Calculated properties

At the DFT (r2SCAN) level, Sc2PC (space group R-3m) shows a near-Fermi-level density of states (DOS, window half-width ≈ 0.2 eV) of 0.286 states/eV per atom, a mean Fermi speed of 6.613 10⁵ m/s, an isotropically averaged Drude plasma energy of 4.855 eV, a bare in-plane plasma frequency ω$_{p}$,ab of 5.826 eV, a directionally averaged resistivity–mean free path product of 15.34 10⁻¹⁶ Ω m² and a (ρλ)_ab of 10.89 10⁻¹⁶ Ω m².

According to DFT (LDA), HfTiZn$_{2}$ (space group #99) (on the lattice of HfTiAg2) has a near-Fermi-level density of states (DOS, window half-width ≈ 0.2 eV) of 0.834 states/eV per atom and a mean Fermi speed of 3.154 10⁵ m/s.